First-principles data

Formula & Space group & Case & Method & Remark & Result \\
\hline
FePdSb4 & P21/c & (010) surface, 12.7 Å film & hybrid DFT (HSE06) & - & density of states within about 0.2 eV of the Fermi level 0.201 states/eV per atom \\
scandium nickel phosphide (ScNi$_2$P$_2$) & I4/mmm, #139 & (1 0 0) surface plane, 7.4 Å film & vdW-DF & - & density of states within about 0.2 eV of the Fermi level 0.532 states/eV per atom \\
yttrium aluminum antimonide (Y$_6$AlSb$_2$) & P-62m, #189 & - & DFT-PBEsol & - & density of states within about 0.2 eV of the Fermi level 1.698 states/eV per atom; shear modulus (Hill average) 29.77 GPa; Young's modulus (Hill average) 76.92 GPa; elastic constant C11 104.6 GPa; elastic constant C12 50.81 GPa; elastic constant C13 45.47 GPa \\
intermetallic Li$_2$AuSn$_2$ & I4$_1$/amd, #141 & (0 0 1) surface plane, 4.9 Å film & DFT-PBEsol & doubtful & density of states within about 0.2 eV of the Fermi level 0.630 states/eV per atom \\
intermetallic SrPtZn & Pnma, #62 & (0 1 0) surface plane, 8.9 Å film & hybrid DFT (HSE06) & doubtful & density of states within about 0.2 eV of the Fermi level 0.345 states/eV per atom \\
MoRu3Si2 & P4/mmm & (110) surface, 8.1 Å film & DFT (r2SCAN) & - & density of states within about 0.2 eV of the Fermi level 0.497 states/eV per atom \\
Ti5WGe2Si2 & Cmmm & - & HLE17 & - & density of states within about 0.2 eV of the Fermi level 0.776 states/eV per atom \\
LaTaSi3 & P63/mmc & (11-20) surface, 6.2 Å film & optB88-vdW & - & density of states within about 0.2 eV of the Fermi level 0.692 states/eV per atom \\
intermetallic CaCu$_2$In & Pmma, #51 & (0 0 1) surface plane, 7.2 Å film & DFT (r2SCAN) & - & density of states within about 0.2 eV of the Fermi level 0.672 states/eV per atom \\
B20 nickel monosilicide & - & (0 0 1) surface plane, 6.7 Å film & DFT (r2SCAN) & - & density of states within about 0.2 eV of the Fermi level 0.353 states/eV per atom \\
ScGeTe$_4$ & Cmc2$_1$, #36 & nanosheet, 2 layers & DFT (LDA) & - & density of states within about 0.2 eV of the Fermi level 0.407 states/eV per atom \\
intermetallic Pt$_5$AgZn$_6$ & Cmmm, #65 & (0 1 0) surface plane, 6.0 Å film & DFT (r2SCAN) & - & density of states within about 0.2 eV of the Fermi level 0.292 states/eV per atom \\
intermetallic InSn$_3$Bi & P2$_1$/m, #11 & (1 0 0) surface plane, 7.7 Å film & DFT (r2SCAN) & doubtful & density of states within about 0.2 eV of the Fermi level 0.489 states/eV per atom \\
TiCoAl2 & R-3m & - & DFT (r2SCAN) & - & density of states within about 0.2 eV of the Fermi level 0.736 states/eV per atom; mean Fermi velocity 2.830 10⁵ m/s; spin polarisation near the Fermi level -26.70 %; largest spin moment on one atom 1.603 μB \\
copper zinc telluride (CuZnTe$_2$) & P3m1, #156 & - & HSEsol & - & density of states within about 0.2 eV of the Fermi level 0.412 states/eV per atom; mean Fermi velocity 5.549 10⁵ m/s \\
titanium gallium aluminum nitride (Ti$_4$GaAlN$_2$) & P-6m2, #187 & (11-20) surface plane, 7.4 Å film & r²SCAN+D3(BJ)-ATM+SOC & - & density of states within about 0.2 eV of the Fermi level 0.574 states/eV per atom \\
silver telluride (Ag$_2$Te$_3$) & Immm, #71 & (0 0 1) surface plane, 5.0 Å film & HISS & - & density of states within about 0.2 eV of the Fermi level 0.586 states/eV per atom \\
lanthanum nickel arsenide (LaNiAs$_2$) & P4/nmm, #129 & (1 0 0) surface plane, 7.9 Å film & DFT-PBEsol & - & density of states within about 0.2 eV of the Fermi level 0.803 states/eV per atom \\
indium aluminum selenide (InAlSe$_2$) & I4/mcm, #140 & (1 0 0) surface plane, 8.1 Å film & DFT (r2SCAN) & doubtful & density of states within about 0.2 eV of the Fermi level 0.132 states/eV per atom \\
intermetallic Hf$_2$MnIn & P4/mmm, #123 & (1 1 0) surface plane, 8.9 Å film & DFT-PBEsol & - & density of states within about 0.2 eV of the Fermi level 0.885 states/eV per atom \\
calcium lanthanum nickel germanide (CaLaNi$_4$Ge$_2$) & P-6m2, #187 & - & HSEsol & - & density of states within about 0.2 eV of the Fermi level 0.473 states/eV per atom \\
PtPd2Au & C2/m & (11-20) surface, 5.6 Å film & DFT (r2SCAN) & - & density of states within about 0.2 eV of the Fermi level 1.503 states/eV per atom \\
Sc6Al2O & Fm-3m & - & DFT (r2SCAN) & - & density of states within about 0.2 eV of the Fermi level 1.009 states/eV per atom \\
TaWMo2P4 & P3m1 & - & optB88-vdW & - & density of states within about 0.2 eV of the Fermi level 0.417 states/eV per atom \\
intermetallic Y$_3$ScIn$_4$ & P4/mmm, #123 & (1 1 0) surface plane, 12.9 Å film & DFT (r2SCAN) & - & density of states within about 0.2 eV of the Fermi level 0.706 states/eV per atom \\
intermetallic Ru$_2$PtGa$_3$ & - & (010)-oriented film, about 13 Å thick ({110} on the underlying cubic axes), with Fe for the outermost Ru & DFT (r2SCAN) & doubtful & density of states within about 0.2 eV of the Fermi level 0.319 states/eV per atom \\
intermetallic Fe$_5$Co$_3$PdNi & P4mm, #99 & (1 1 0) surface plane, 3.8 Å film & HISS & - & density of states within about 0.2 eV of the Fermi level 0.183 states/eV per atom; spin polarisation near the Fermi level 36.06 %; largest spin moment on one atom 3.391 μB \\
intermetallic ScAl$_2$ & P6/mmm, #191 & (11-20) surface plane, 11.1 Å film & DFT (r2SCAN) & doubtful & density of states within about 0.2 eV of the Fermi level 0.512 states/eV per atom \\
In$_5$N$_2$AsSb$_2$ & Cm, #8 & - & hybrid DFT (HSE06) & - & density of states within about 0.2 eV of the Fermi level 0.102 states/eV per atom \\
Ti$_2$TaC$_2$N & P-3m1, #164 & - & N12 & - & density of states within about 0.2 eV of the Fermi level 0.363 states/eV per atom \\
intermetallic Ba$_3$Ag$_2$Sn$_2$ & C2/m, #12 & (0 1 0) surface plane, 12.4 Å film & r²SCAN+SOC & - & density of states within about 0.2 eV of the Fermi level 0.533 states/eV per atom \\
strontium copper manganese selenide (SrCuMnSe$_3$) & Cmcm, #63 & (1 1 0) surface plane, 7.5 Å film & DFT-PBEsol & - & density of states within about 0.2 eV of the Fermi level 0.317 states/eV per atom; spin polarisation near the Fermi level 99.68 %; largest spin moment on one atom 3.723 μB \\